DFT results

crystal; case; method; remark; coverage-induced change in adsorption energy from the clean surface (positive if weaker) [eV]
AlCl3 adsorbate on the Al-terminated θ-CuAl2(001) surface carrying 2.2 dmap nm⁻²; 1.83 nm² cell, dmap: 1-dimethylamino-2-propoxide; optB88-vdW//rev-vdW-DF2; "the same calculation in rev-vdW-DF2 missed its lab check on clean surfaces; the surface itself rearranges; the layer rearranges into a higher form than its reference, and a lower one may exist; the clean surface's cell may differ in width"; -0.26
Rh(acac)(cod) adsorbed on Rh(111) precovered with 23.5 B per nm²; 1.57 nm² cell, acac: acetylacetonate, cod: 1,5-cyclooctadiene; optB88-vdW//rev-vdW-DF2; "the same calculation in rev-vdW-DF2 missed its lab check on clean surfaces; the surface itself rearranges; an adsorbed state may be short-lived; the layer has a lower arrangement that the search missed; the search may have missed a lower arrangement of the layer; it binds differently on the clean surface"; 0.00
CH3CH2I adsorbed on the (111) surface of Ir precovered with 2.5 Me-amd per nm²; 1.61 nm² cell, Me-amd: N,N'-dimethylacetamidinate; r2SCAN+rVV10//rev-vdW-DF2; "the same calculation in rev-vdW-DF2 missed its lab check on clean surfaces; the clean surface's cell may differ in width"; 0.51
Ru(dmpd)2 adsorbed on Ru(0001) precovered with 7.5 O per nm²; 1.59 nm² cell, dmpd: 2,4-dimethylpentadienyl; optB88-vdW//rev-vdW-DF2; the same calculation in rev-vdW-DF2 missed its lab check on clean surfaces; 0.10
SiH3CH3* on Mo3Si(110) (Si-terminated) with 7.4 Br per nm² pre-adsorbed; 1.35 nm² surface supercell; optB88-vdW//rev-vdW-DF2; "the same calculation in rev-vdW-DF2 missed its lab check on clean surfaces; it binds differently on the clean surface"; 0.98
Al(CH3)3(ads) on I-precovered Mo(110) with an I areal density of 5.3 × 10^14 cm⁻²; 1.12 nm² surface supercell; optB88-vdW//rev-vdW-DF2; "the same calculation in rev-vdW-DF2 missed its lab check on clean surfaces; an adsorbed state may be short-lived; it binds differently on the clean surface"; 1.16
SiH3CH3 adsorbed on Ni/Si-terminated NiSi(111) precovered with 1.9 acac per nm²; 1.54 nm² cell, acac: acetylacetonate; RPBE//rev-vdW-DF2; "the same calculation in rev-vdW-DF2 missed its lab check on clean surfaces; the clean surface's cell may differ in width"; 0.16